DFT results

DFT-PBEsol gives HfZrW2Ge2 (I4mm) a bulk elastic modulus of 182 GPa.